Calculated properties

Task: estimate the PBE0-D3(BJ)/SMD//B3LYP-D4 result for the ethylenediamine-assisted hydrolysis of the Si–Si bond in the silicon cluster model Si(SiH<sub>3</sub>)(OH)<sub>2</sub>-SiH<sub>3</sub> in aqueous solution (3 additional explicit water molecules, 1 M etchant, associative mechanism) (remark: this method missed its lab check).
Answer: ΔG‡ at 25 °C (maximum rise in G from the reactants or any prior minimum) 58.1 kJ/mol and log10 of the per-bond transition state theory rate in s⁻¹ at 25 °C in 1 M etchant 2.6

Task: estimate the ωB97M-V/C-PCM//B3LYP-D4 result for the aqueous reaction Si(OH)<sub>3</sub>-NHSiH<sub>3</sub> + NH<sub>2</sub>O⁻ (Si–N scission, SiN_x cluster model) (3 additional explicit water molecules, 1 M etchant, associative mechanism) (remark: this method missed its lab check; ωB97M-V's Si-N barriers are far below those from measured etch rates).
Answer: ΔG‡ at 25 °C (maximum rise in G from the reactants or any prior minimum) 60.3 kJ/mol and log10 of the per-bond transition state theory rate in s⁻¹ at 25 °C in 1 M etchant 2.2

Q: What does ωB97M-V/C-PCM//B3LYP-D4 give for Si-F bond cleavage in Si(SiH<sub>3</sub>)<sub>3</sub>-F (cluster model of halogen-etched Si) by aqueous OH⁻ (2 additional explicit water molecules, 1 M etchant, associative mechanism) (remark: this method missed its lab check; rough, as its top isn't a saddle)?
A: The ΔG‡ at 25 °C (maximum rise in G from the reactants or any prior minimum) is 39.7 kJ/mol and the log10 of the per-bond transition state theory rate in s⁻¹ at 25 °C in 1 M etchant is 5.8.

Task: estimate the PBE0-D3(BJ)/SMD//B3LYP-D4 result for aqueous-phase scission of the zirconium–oxygen bond in Zr(OH)<sub>2</sub>F-OZr(OH)<sub>3</sub> (a molecular model for ZrO<sub>2</sub>) by HCl (explicit solvation by 3 extra waters, 1 molar etchant in preassociated form, bond from metal to entering group formed first) (remark: this method missed its lab check; the metal has fewer neighbors than in many solids, so may react far more easily than its film; the metal may hold too few waters; ωB97M-V's barriers on metals are below measured ones; forms with a further bridge, which can be much lower, were left out).
Answer: ΔG‡ at 25 °C (maximum rise in G from the reactants or any prior minimum) 46.2 kJ/mol and log10 of the pseudo-first-order Eyring rate constant per bond in s⁻¹ at 25 °C and 1 mol/L preassociated etchant 4.7